Calculated properties

compound & case & theory & remark & initial-state In 1s core-level shift (CLS) from the mean In binding energy in the defect-free film [eV] & initial-state ΔBE(In 1s) vs. the same atom without the defect [eV] \\
\hline
amorphous InGaZnO$_{4}$ with a low mass density of 4.75 g cm⁻³ & In atom (neighbours O at 2.10, 2.14, 2.27 and 2.44 Å; H at 1.78 Å; nearest metal Ga at 3.27 Å; 1.78 Å from the defect) at an O vacancy holding one H (charge -1; as H on metal; the missing O was bonded to 3 In; nearest metals In at 2.0 Å, In at 2.6 Å, In at 2.9 Å, Zn at 3.1 Å and In at 3.6 Å) & r²SCAN & not checked against measurements; a learned potential made the glass; metals trap two of the electrons, and in HSE06 such forms are almost never as stable as charge +1; without the cell's charged background, about 0.2 eV higher per unit of positive charge; with the core hole its sign may differ & 0.57 & 0.59 \\
amorphous multicomponent oxide with In, Ga and Zn cations in a mole ratio of 3:1:2 & In atom (bonded to 5 O; to 6 O without the defect; 2.41 Å from the defect) at interstitial H (charge -1; as a hydroxyl; nearest metals In at 2.3 Å, In at 2.4 Å, In at 2.4 Å, In at 2.8 Å and In at 2.9 Å) & r²SCAN & not checked against measurements; a learned potential made the glass; it may ionize in a larger cell; metals trap two of the electrons, and in HSE06 such forms are almost never as stable as charge +1; without the cell's charged background, about 0.2 eV higher per unit of positive charge; with the core hole its sign may differ & -0.10 & 0.26 \\
amorphous multicomponent oxide with In, Ga and Zn cations in a mole ratio of 2:1:1 & In atom (bonded to 6 O; 3.75 Å from the defect) at an O vacancy (charge 0; the missing O was bonded to 2 In and 2 Zn; nearest metals In at 1.3 Å, In at 1.8 Å, Zn at 2.3 Å, Zn at 2.7 Å and Ga at 3.5 Å) & r²SCAN & not checked against measurements; a learned potential made the glass; includes a lasting rearrangement of the glass; with the core hole its sign may differ & -0.33 & -0.08 \\
amorphous In-Ga-Zn oxide (In:Ga:Zn = 4:2:3) & In atom (bonded to 5 O; to 6 O without the defect; 2.24 Å from the defect) at an O vacancy (charge +2; the missing O was bonded to 2 In and 2 Zn; nearest metals In at 2.2 Å, Zn at 2.3 Å, Zn at 2.4 Å, In at 2.5 Å and In at 3.4 Å) & r²SCAN & not checked against measurements; a learned potential made the glass; without the cell's charged background, about 0.2 eV higher per unit of positive charge; with the core hole its sign may differ & 0.53 & 0.50 \\